Calculated properties

substitutional P on the N site (P_N) in freestanding monolayer h-BN
functional: r2SCAN+rVV10
charge state with the lowest formation energy at midgap EF: 0.00 e

BuPO3H2 adsorbed on amorphous SiO2 with 4.1 F per nm², molecular adsorption, coverage 0.69 nm⁻²
functional: HSE06-D3//r2SCAN+rVV10
remark: not checked against measurements; one small patch, and a learned potential made the glass; the surface is metastable, as it has a lower form
adsorption energy, negative when adsorption is favourable: -1.50 eV